Computed values

H-capped silicon (100)-(2×1) surface, one H on each atom of the dimers, reaction Si-H* + GeCl4 → Si-Cl* + GeHCl3, 1.18 nm² cell by optB88-vdW//r2SCAN+rVV10 (remark: not checked against measurements) => reaction energy to the adsorbed products, relative to the separated reactants -0.78 eV, ΔE$_{rxn}$ (separated reactants → separated products) -0.43 eV, product desorption energy 0.35 eV
bare wurtzite ZnO(10-10), ordered monolayer of the thiol C10H5F17S (R-SH → RS* + H*, R = 1H,1H,2H,2H-perfluorodecyl, H* on a surface anion), 2.39 molecules per nm², 2 per cell by rev-vdW-DF2 (remark: not checked against measurements) => monolayer formation energy per molecule from the uncoated substrate and the vapor (negative values favorable) -2.57 eV, area-normalized reaction energy with respect to the uncoated substrate and the vapor (negative values favorable) -6.1 eV/nm²